With r2SCAN, we obtain for Ge1 S4 Zn2 [I-4, No. 82] a mass per unit volume of 3.80 g/cc, an energy relative to competing phases of 19 meV per atom and a cohesive energy of the solid of 3.36 eV per atom.

With HSE06 with spin-orbit coupling, we obtain for Ge1 Sb1 Se1 [C2/m, No. 12] a signed inversion gap at the HSE06 level (positive if normal, negative if inverted) of 1.20 eV, an energy gap Eg from HSE06 with spin-orbit interaction of 0.37 eV and a topological energy gap from the HSE06 hybrid functional of 0.00 eV.

Calculations on ordered Cd0.5Zn0.5Te [I-42d, No. 122] with HSE06 yield a computed direct gap Eg^dir of 1.81 eV and a computed band gap including spin-orbit coupling of 1.51 eV.

Calculations on Mn1 O6 Sn2 [P4_2/mnm, No. 136] with HSE06 yield a heat of formation of -1.63 eV per atom.

With r2SCAN, we obtain for Ag2HgO2 [P43212] a bulk modulus B0 of 54 GPa.

Calculations on the (105) surface of Ag2 Ba1 Te4 Tl1 [I4mm, No. 107] with r²SCAN+rVV10 yield a surface energy per unit area of 0.45 J/m².

With r2SCAN, we obtain for the (101) surface of ScPtAl [Pnma] a surface energy per unit area of 1.55 J/m².

Calculations on ordered Mg0.5Cd0.5BeSe2 [I-42m, No. 121] (temperature: 300, mass of: Be, mass: 65.4) with Boltzmann equation in r²SCAN+rVV10, with Be's mass set to 65.4 yield a relative coherence contribution to the lattice thermal conductivity at 300 K (BTE, r2SCAN, one element's mass changed) of 1.55 %, a four-phonon scattering fraction for heat-carrying modes at 300 K from the Boltzmann transport equation with r2SCAN and an altered atomic mass for one element of 10.7 %, a mean free path above which phonons carry half of the heat at 300 K (Boltzmann transport equation, r²SCAN, altered mass for one element) of 72.3 nm, a κL along a at 300 K (BTE, r2SCAN, one element's mass modified) of 8.60 W/(m K), a κl,b (300 K, BTE, r2SCAN, mass substitution on one element) of 8.60 W/(m K) and a r²SCAN Boltzmann transport lattice thermal conductivity κ_lat along c at 300 K with an artificial mass for one element of 6.58 W/(m K).

Calculations on N1 Tc2 [P6_3/mmc, No. 194] (gap: HSE06, wavelength: 365, period: 100, width: 30, height: 150) with PBEsol, with independent particles yield a film n at 365 nm of 3.69 and a film extinction coefficient at 365 nm of 3.78.

Calculations on Mo1 Sc2 [P4/nmm, No. 129] with r2SCAN yield a hyperbolic window width ΔE of 0.00 eV, a C*ab of 2, a L* colour parameter of 76, an a* (CIE 1976 L*a*b*) of -1, a CIE b* of 2 and a plasma energy (minimum over polarisation directions) of 1.92 eV.

Calculations on Ga2VO4 [Imma] with r²SCAN+U yield an atomic volume of 10.4 Å^3/atom.

With r²SCAN+U, we obtain for Al1 F6 K1 Ni1 [Imma, No. 74] an atomic volume of 13.6 Å^3/atom.

With Boltzmann equation in r²SCAN+rVV10, we obtain for ordered CdSnSb1.5P0.5 [C2, No. 5] (remark: without scattering by electrons) a κph anisotropy ratio (max/min, 300 K, r2SCAN-BTE) of 1.04, a minimum principal component of κph(300 K) from the BTE at the r²SCAN level of 4.32 W/(m K) and an average κL at 300 K (BTE, r2SCAN) of 4.39 W/(m K).

Calculations on In4 Te3 [Pnnm, No. 58] with r²SCAN+rVV10 yield a net spin moment of 0.00 μB per atom.

With DD-RSH-CAM with spin-orbit coupling, we obtain for Ca2 In2 O5 [Pnma, No. 62] a computed bandgap of 3.88 eV.

With r2SCAN, we obtain for the (331) surface of Ag1 Pd7 [Fm-3m, No. 225] a surface energy per unit area of 1.66 J/m².